DFT results

With HSE06 ΔSCF on r2SCAN+rVV10 geometries, we obtain for a surface Ge atom (bonded to 3 Ge, and to O of the adsorbate; 0.1 Å below the adsorbate-free surface's top heavy atom) beside reacted O3 (turned into HO3 (with H from the slab, on Ge)) on Ge(100)-(2×1):H with H–Ge–Ge–H dimers (adsorbate coverage of 0.78 per nm²) (remark: a 3p hole stands in for the 3d one; other products may be lower) a Ge 3d5/2 BE (vs. E_vac of the adsorbate-free surface, one-point calibration to experiment) of 34.22 eV and a Ge 3d5/2 BE shift from the substrate signal of 0.51 eV.
With LAK on r2SCAN geometries, we obtain for an O atom (bonded to 4 Ga; 3.75 Å from the defect) at an O vacancy (charge 0; the missing O was bonded to 3 Ga; nearest metals Ga at 1.6 Å, Ga at 1.7 Å, Ga at 1.8 Å, Ga at 3.2 Å and Ga at 3.4 Å) in amorphous Ga2O3 (remark: such values missed their lab check; a learned potential made the glass) a ¹⁷O quadrupole coupling constant (C_Q) of 2.40 MHz.
Calculations on N-doped Pca2₁ Hf₀.₅Zr₀.₅O₂ with N substituting on 3.12% of the anion sublattice and compensating O vacancies on 1.56% of O sites (biaxially strained (0%) (001) film, single Hf₁₆Zr₁₆O₆₁N₂ SQS, coherent polarization reversal through the tetragonal structure) with r2SCAN meta-GGA (remark: not checked against measurements; the tetragonal structure is distorted) yield a switching barrier Eb of 52.9 meV per formula unit, an E_reversed − E_initial (dopants fixed in place) of 11.1 meV per formula unit and a ½ΔP on switching, c-axis component of 47.9 μC cm⁻².
Calculations on the dissociation of adsorbed SiH₃Cl into adsorbed SiH₃ and Cl on CH₂CHCH₂-precovered Co/Si-terminated CoSi(100) (3.4 CH₂CHCH₂/nm²) (1.17 nm² surface supercell) with rev-vdW-DF2 (remark: this method missed its lab check on clean surfaces' barriers; the layer rearranges into a higher form than its reference, and a lower one may exist; it may split as it lands) yield a forward activation barrier from the adsorbed reactant of 0.70 eV.
Calculations on interstitial H near the interface of SiO2 on relaxed Si0.75Ge0.25(001) (5.8 Å into the amorphous SiO2 from interface 2, bonded to 1 O at charge +1, bonded to 1 Si at charge -1) with HSE06 hybrid DFT (remark: one site in one model; its depth differs with its charge) yield a net magnetic moment (spin only) in charge state +1 of 0.00 μ_B, a H–O bond length, the shortest bond of the H atom, in charge state +1 of 1.001 angstrom and an IAO partial charge on H (charge state +1) of 0.42 e.
With rev-vdW-DF2, we obtain for C₂H₅ on Si-terminated HfSi(210) (b < c < a setting) a q_ads (Bader) of -0.64 e, an adsorption-induced work function shift Δφ for a surface area of 1.07 nm² per adsorbate of -0.39 eV and a harmonic ν_max of the adsorbate of 3002 cm⁻¹.
With PBEsol with a finer k-mesh on r2SCAN+rVV10 geometries, we obtain for a shorted capacitor of polar (Pca21) Hf0.5Zr0.5O2 (001) between Ti-ended TiN(111) electrodes (8 cation planes thick, ordered alloy, rock-salt TiN strained to fit the film, abrupt single-domain model, polarization counted from cubic fluorite, with W in place of the metal of the electrode's first plane at its top interface) (remark: not checked against measurements) an energy per unit area for upward polarization relative to downward of -1.26 J m-2.
With ωB97M-V/SMD//B3LYP-D4 with 12 explicit outer waters, we obtain for the aqueous [SbOF₄(OH)]²⁻/[SbF₄(OH)]²⁻ couple (2 H⁺ and 2 e⁻ consumed, H₂O released) (remark: the method's mean absolute error on like measurements is 0.19 V) an E⁰ vs. standard hydrogen electrode of 0.63 V.
With r2SCAN on HSE06 geometries, we obtain for Sc on Zr's site next to Ti on Zr's site in monoclinic ZrO2 [P21/c] (charge 0, spin 1/2, about C1 symmetry, nucleus: Sc with 7 O at 2.12 to 2.34 Å, part of the defect, 2.19 Å from the atom with the most spin) (remark: not checked against measurements; a lower, rearranged state exists) an eQV_zz/h at the ⁴⁵Sc nucleus of 15.7 MHz.
Calculations on an Ag atom occupying a Hf lattice site (Ag_Hf) in ordered Hf₀.₅Zr₀.₅O₂ [P2₁] (atomically ordered alloy) with DD-RSH-CAM yield a full width at half maximum of the emission band at 300 K for electron capture at charge -2 of 0.73 eV.
With DFT (PBEsol), we obtain for diffusion of the pair of substitutional C and a vacancy on Si sites along the (101) twin boundary in MnP-type NiSi (remark: not checked against measurements) a segregation energy relative to the same defect in bulk NiSi (negative = favourable) of -0.16 eV.
Calculations on a Te atom occupying an O lattice site (Te_O) in bixbyite In₂O₃ [Ia3̄] (charge +1, spin 1/2, about C1 symmetry, nucleus: In with 6 O at 2.13 to 2.22 Å, 5.51 Å from the atom with the most spin) with DD-PBE0 on HSE06 geometries (remark: this charge is never the stable one) yield a ¹¹⁵In nuclear quadrupole coupling constant of -107 MHz and a Voronoi spin population of the atom of 0.003 electrons.
Calculations on C interstitial near the 4H-SiC(112̄0)/nitrided SiO₂ interface (located 0.1 Å from interface 2 within a-SiO₂, at q = +2 bonded to 1 H + 1 N + 1 Si, at q = -2 bonded to 1 O + 2 Si) with HSE06 hybrid DFT (remark: one site in one model; its rebonding leaves an atom further out short of a bond) yield a net magnetic moment (spin only) in charge state -1 of 1 μ_B, a C–O bond length, the shortest bond of the C atom, in charge state -1 of 1.368 angstrom, an IAO partial charge on C (charge state -1) of -0.46 e and a largest Hirshfeld atomic magnetic moment, on C, in charge state -1 of 0.53 μ_B.
Calculations on the gas-phase ion-pair formation e⁻ + Sc(OH)(OEt)2 → Sc(OEt)2⁺ + OH⁻ + e⁻ with r2SCAN-D4//ωB97X-D3(BJ) (remark: not checked against measurements) yield a thermochemical threshold Eth(0 K) of 9.15 eV.
With r2SCAN on r2SCAN+rVV10 geometries, we obtain for the reaction Nb-O + NH3 → Nb-NH2 + H-O of one molecule with one Nb-O bond in Nb₂O₅ glass (one bond chosen as representative, 2 Å long, coordination 6 O at the attacked Nb and 2 Nb at the leaving O, angle at that O 148°) (remark: barely checked against measurements; a learned potential made the glass; other bonds change too; probably about 0.2 eV too low, to judge by coupled cluster on molecules; the search is unsure in glasses with a metal; the attacked bond doesn't fully break) a TS energy (relative to the isolated molecule and bare glass) of 1.72 eV.
With LAK on r2SCAN geometries, we obtain for a Zn atom (bonded to 4 O; 3.82 Å from the defect) at interstitial H (charge +1; as a hydroxyl; nearest metals Zn at 2.4 Å, In at 2.5 Å, Zn at 2.5 Å, In at 2.6 Å and Zn at 3.0 Å) in amorphous ternary oxide containing indium and zinc in a mole ratio of 1 to 3 (remark: such values missed their lab check; a learned potential made the glass) a ⁶⁷Zn C_Q of -16.0 MHz.
Calculations on perovskite CaTiO3 with 1 Nd for Ca and 1 Al for Ti in 8 formula units (one quasi-random cell, stress-free, space group P1, pseudocubic axes a ≤ b ≤ c, single domain at 0 K and fixed strain) with DFT (PBEsol) (remark: the same calculation in r2SCAN+rVV10 missed its lab check; the perovskite cell's tilts and polarity may come from its cation order; the cell is polar, so this may be a frozen ferroelectric's response; r2SCAN+rVV10 overestimates undoped CaTiO3's permittivity) yield a differential permittivity along b averaged over fields from −1 to +1 MV/cm of 135, a ΔPb at 1 MV/cm (stiffer polarity) of 11.79 μC cm⁻², a stored energy density at 1 MV/cm along the b axis for the stiffer field polarity of 4.75 J/cm³, a b-axis polarization induced by a 1 MV/cm field of the softer polarity of 11.97 μC cm⁻² and an energy-storage density W at E = 1 MV/cm (E ∥ b, softer polarity) of 4.73 J/cm³.
With DFT-LDA, we obtain for a CuInP2S6-type monolayer of CuLaP2S6 (uniform polarization reversal at fixed lattice) (remark: not checked against measurements) a polarization switching barrier of 238.37 meV per 10-atom cell.
Calculations on the gas-phase conversion of the N,N'-dimethylacetamidinate complex Rh(Me-amd)(CO)₂ to RhH(Me-amd)(SH)(CO)₂ by oxidative addition of H₂S (Me-amd: N,N'-dimethylacetamidinate) with ωB97X-D3(BJ) (remark: a species has a lower, rearranged form) yield a partial charge on the product's rhodium atom (Hirshfeld scheme) of 0.36 e.
Calculations on an O atom (bonded to 3 Al at 1.79 to 1.85 Å; 2.3 Å from the defect's centre; 2.7 Å into the amorphous Al2O3 from the interface) at an O vacancy (charge +2; 2.8 Å into the amorphous Al2O3 from the interface) in a stack of Al₂O₃/Si(001) with HSE06 ΔSCF (remark: atoms' shifts narrowly missed their lab check; one small model of the interface; includes a wider rearrangement of the stack) yield an O 1s CLS vs. mean BE inside defect-free a-Al₂O₃ of 1.31 eV.
With r2SCAN ΔSCF on r2SCAN+rVV10 geometries, we obtain for a surface C atom (bonded to 3 C, and to O of the adsorbate; 0.1 Å above the adsorbate-free surface's top heavy atom) beside intact adsorbed acetylacetone (enol) on bare diamond(100), with symmetric dimers (2×1) (coverage 0.99 per nm²) (remark: at best metastable, as a reacted form is lower) a C 1s BE (vs. E_vac of the adsorbate-free surface, one-point calibration to experiment) of 291.83 eV, a C 1s BE shift from the substrate signal of 0.88 eV, a ΔBE_initial(C 1s) vs. substrate peak of 0.83 eV and a final-state contribution to the C 1s core-level shift relative to the substrate peak of 0.05 eV.
With r2SCAN on r2SCAN+rVV10 geometries, we obtain for an O atom (bonded to C, and to Y of the surface) of intact adsorbed HCOOH on bare (111) surface of cubic bixbyite Y₂O₃ (adsorbate coverage of 0.52 per nm²) (remark: at best metastable, as a reacted form is lower) a net Bader charge of the oxygen atom in the ground state of -1.32 e, a Bader charge of O with the core hole (hole charge included) of -0.73 e and an adsorbate Bader electron gain in the core-hole state (overstates charge transfer) of 0.27.
Calculations on the gas-phase dissociative ionization e⁻ + MoCl4(NMe2) → MoCl4 + NMe2⁺ (rearranged) + 2 e⁻ with r2SCAN-D4//ωB97X-D3(BJ) (remark: not checked against measurements) yield a thermochemical threshold Eth(0 K) of 7.78 eV.
Calculations on vacancy-compensated Sc-doped HfO₂ in the antipolar Pbca structure, 12.5% Sc on cation sites, 3.12% V_O on O sites (on a (001) polar-phase template at 0% epitaxial strain, in its own energetically favored orientation, one Hf₂₈Sc₄O₆₂ quasirandom configuration) with HSE06 on r2SCAN+rVV10 geometries (remark: not checked against measurements) yield a calculated E_gap (counting any defect levels) of 5.40 eV.